Mg3La (P6_3/mmc, No. 194) by vdW-DF-cx -> DOS within ~0.2 eV of EF 0.940 states/eV per atom
Ni5SiAs (P4/mmm), +0.5% uniaxial strain along [001] by LDA -> DOS within ~0.2 eV of EF 0.566 states/eV per atom
PbSi8C (R3m, No. 160) by r2SCAN+SOC -> DOS within ~0.2 eV of EF 0.112 states/eV per atom
Y3ScC2Se2 (P3m1) by rMS-RPBEl -> DOS within ~0.2 eV of EF 0.034 states/eV per atom
SrMnRhP2 (I-4m2) by LDA -> DOS within ~0.2 eV of EF 0.473 states/eV per atom
SnGeSi (C2/m), -0.8% biaxial strain in the (100) plane by PBEsol -> DOS within ~0.2 eV of EF 0.039 states/eV per atom, E(ε) − E(0) 1.413 meV/atom, average of the two in-plane principal stresses (tension taken as positive) -1.121 GPa
TaRhAl (Imma, No. 74) by r²SCAN -> DOS within ~0.2 eV of EF 0.913 states/eV per atom
InAl2AsBi2 (P3m1, No. 156) by optB86b-vdW -> DOS within ~0.2 eV of EF 0.105 states/eV per atom
BaMgPd2Zn2 (P-3m1), +0.5% biaxial strain in the (11-20) plane by WC -> DOS within ~0.2 eV of EF 0.408 states/eV per atom, E(ε) − E(0) 0.315 meV/atom, average of the two in-plane principal stresses (tension taken as positive) 0.393 GPa
Ta2NbSi (Ama2, No. 40), -1% (010) biaxial strain by HSE06 -> DOS within ~0.2 eV of EF 0.813 states/eV per atom, E(ε) − E(0) 2.828 meV/atom, average of the two in-plane principal stresses (tension taken as positive) -2.932 GPa
hexagonal tungsten monocarbide, -3% (11-20) biaxial strain by LDA (VWN) -> DOS within ~0.2 eV of EF 0.158 states/eV per atom, average band velocity magnitude at EF 5.584 10⁵ m/s
MoNi2Al (P4/mmm) by SCAN -> DOS within ~0.2 eV of EF 0.765 states/eV per atom, average band velocity magnitude at EF 3.707 10⁵ m/s